DFT results

Q: What does DFT (PBEsol) give for CaMg2PBi [P3m1] (+3.6% biaxial strain in the (11-20) plane, other dimensions held)?
A: The E(ε) − E(0) is 19.81 meV/atom and the mean in-plane stress σ∥ (positive = tensile) is 3.272 GPa.

Task: estimate the MACE-MPA-0 (machine-learned potential) result for trigonal ordered Mg0.25Cd0.5Zn0.25O [P3m1, trigonal] (-0.5% isotropic strain within the (11-20) plane).
Answer: E(ε) − E(0) 0.333 meV/atom and mean in-plane stress σ∥ (positive = tensile) -0.729 GPa

Task: estimate the MACE-MPA-0 (machine-learned potential) result for BaSrTi2O6 [P4/mmm] (+6.75% shear strain between [110] and [001]).
Answer: E(ε) − E(0) 20.64 meV/atom and shear stress 7.741 GPa

Q: What does DFT (PBE) give for SnGe5 [C2/m] (-0.5% biaxial strain in the (001) plane)?
A: The E(ε) − E(0) is 0.585 meV/atom and the mean in-plane stress σ∥ (positive = tensile) is -0.510 GPa.

Task: estimate the DFT (PBEsol) result for rhombohedral In2SbBi [R3m, rhombohedral] (-1.6% isotropic strain within the (0001) plane).
Answer: E(ε) − E(0) 4.639 meV/atom and mean in-plane stress σ∥ (positive = tensile) -1.282 GPa

Q: What does MACE-MPA-0 (machine-learned potential) give for tetragonal Fe8Co7Ni [P4/mmm, tetragonal] (+1% isotropic strain within the (001) plane)?
A: The E(ε) − E(0) is 1.937 meV/atom and the mean in-plane stress σ∥ (positive = tensile) is 2.687 GPa.

Task: estimate the MACE-MPA-0 (machine-learned potential) result for monoclinic Si4C3Ge [Cm, monoclinic] (under uniaxial strain of -1.5% in the [100] direction).
Answer: E(ε) − E(0) 1.833 meV/atom and uniaxial normal stress (compression negative) -3.025 GPa

Q: What does DFT (PBE) give for trigonal YGaN2 [P3m1, trigonal] ((0001) biaxial strain, ε∥ = +2.4%, ε⊥ = 0) (remark: doubtful: it includes the strain energy of another functional's geometry)?
A: The E(ε) − E(0) is -5.324 meV/atom.

Task: estimate the SevenNet-0 (machine-learned potential) result for hcp Fe [P6_3/mmc, hexagonal] (+2.25% isotropic strain within the (10-10) plane).
Answer: E(ε) − E(0) 4.150 meV/atom and mean in-plane stress σ∥ (positive = tensile) 1.875 GPa

Task: estimate the MACE-MPA-0 (machine-learned potential) result for In3PAsSb [P3m1] (+4.5% shear strain between [1-100] and [0001]).
Answer: E(ε) − E(0) 3.039 meV/atom and shear stress 0.696 GPa

Q: What does PET-OMat-S+D3(BJ) (machine-learned potential) give for tetragonal Ti2CO2 [I-4m2, tetragonal] (+1.2% isotropic strain within the (110) plane)?
A: The E(ε) − E(0) is 1.249 meV/atom and the mean in-plane stress σ∥ (positive = tensile) is 1.427 GPa.

Task: estimate the AM05 result for HfZr3O8 [P-4m2] (+2.25% biaxial strain in the (100) plane).
Answer: E(ε) − E(0) 8.927 meV/atom and mean in-plane stress σ∥ (positive = tensile) 5.450 GPa